{"compound": "gaseous MoH(CO)2", "system": "name: dicarbonylhydridomolybdenum", "method": "binary-encounter-Bethe (BEB) theory on G0W0 levels//ωB97X-D3(BJ)", "remark": "not checked against measurements", "peak total electron-impact ionisation cross-section [Å²]": 13.6, "E(σ_max) for electron-impact ionization [eV]": 76}
{"compound": "gaseous TiCl4(SMe2)", "system": "name: tetrachloro(dimethyl sulfide)titanium", "method": "binary-encounter-Bethe (BEB) theory on G0W0 levels//ωB97X-D3(BJ)", "remark": "not checked against measurements", "peak total electron-impact ionisation cross-section [Å²]": 27.5, "E(σ_max) for electron-impact ionization [eV]": 69}
{"compound": "gaseous Ti(OMe)4(AsH3)", "system": "name: (arsine)tetramethoxotitanium", "method": "binary-encounter-Bethe (BEB) theory on Hartree-Fock orbitals with an ωB97M-V threshold", "remark": "not checked against measurements", "peak total electron-impact ionisation cross-section [Å²]": 24.7, "E(σ_max) for electron-impact ionization [eV]": 81}
{"compound": "gaseous Cr(CO)5(N2)", "system": "name: pentacarbonyl(dinitrogen)chromium", "method": "binary-encounter-Bethe (BEB) theory on Hartree-Fock orbitals with an ωB97M-V threshold", "remark": "not checked against measurements; its ionization threshold is unsure", "peak total electron-impact ionisation cross-section [Å²]": 18.8, "E(σ_max) for electron-impact ionization [eV]": 100}
{"compound": "gaseous BI", "system": "name: boron monoiodide", "method": "binary-encounter-Bethe (BEB) theory on G0W0 levels//ωB97X-D3(BJ)", "remark": "this method missed its lab check", "peak total electron-impact ionisation cross-section [Å²]": 7.51}
{"compound": "gaseous InMe2(NH2)", "system": "name: amidodimethylindium", "method": "binary-encounter-Bethe (BEB) theory on G0W0 levels//ωB97X-D3(BJ)", "remark": "this method missed its lab check", "peak total electron-impact ionisation cross-section [Å²]": 14.2}
{"compound": "gaseous CHCl2I", "system": "name: dichloroiodomethane", "method": "binary-encounter-Bethe (BEB) theory on G0W0 levels//ωB97X-D3(BJ)", "remark": "this method missed its lab check", "peak total electron-impact ionisation cross-section [Å²]": 14.4}
{"compound": "gaseous RhCp(NMe3)", "system": "name: (cyclopentadienyl)(trimethylamine)rhodium", "method": "binary-encounter-Bethe (BEB) theory on G0W0 levels//ωB97X-D3(BJ)", "remark": "not checked against measurements", "peak total electron-impact ionisation cross-section [Å²]": 34.2, "E(σ_max) for electron-impact ionization [eV]": 70}
{"compound": "gaseous Sb(vinyl)2", "system": "name: divinylantimony", "method": "binary-encounter-Bethe (BEB) theory on Hartree-Fock orbitals with an ωB97M-V threshold", "remark": "this method missed its lab check", "peak total electron-impact ionisation cross-section [Å²]": 14.4}
{"compound": "gaseous TeH(SiH3)", "system": "name: hydrido(silyl)tellurium", "method": "binary-encounter-Bethe (BEB) theory on G0W0 levels//ωB97X-D3(BJ)", "remark": "this method missed its lab check", "peak total electron-impact ionisation cross-section [Å²]": 10.9}
{"compound": "gaseous Cu(nacnac)(NH3)", "system": "name: ammine(N,N'-dimethyl-2,4-pentanediiminato)copper", "method": "binary-encounter-Bethe (BEB) theory on G0W0 levels//ωB97X-D3(BJ)", "remark": "not checked against measurements", "peak total electron-impact ionisation cross-section [Å²]": 33.9, "E(σ_max) for electron-impact ionization [eV]": 78}
{"compound": "gaseous CoCp(CO)(OH2)", "system": "name: aqua(carbonyl)(cyclopentadienyl)cobalt", "method": "binary-encounter-Bethe (BEB) theory on Hartree-Fock orbitals with an ωB97M-V threshold", "remark": "not checked against measurements; its ionization threshold is unsure; a ground state's spin is unsure", "peak total electron-impact ionisation cross-section [Å²]": 18.6, "E(σ_max) for electron-impact ionization [eV]": 83}